Calculated properties

chalcopyrite copper gallium disulfide, aluminum replacing gallium, 1-in-8 replacement / PBE+D3(BJ) / calculated width of the largest electronic gap close to EF 0.873 eV / calculated E_LUMO − E_HOMO 0.873 eV; vs measured: undoped CuGaS2 (chalcopyrite, I-42d): band gap 2.5 eV
ordered Na₀.₅Li₀.₅GeSiN₃ in Cm, carbon replacing nitrogen (next to 2 Ge), dopant: C, 8.33% / HSE06@PBE / calculated width of the largest electronic gap close to EF 2.119 eV / calculated E_LUMO − E_HOMO 2.113 eV / total magnetization of the cell 1 μ_B / highest spin magnetic moment among all atomic sites 0.232 μ_B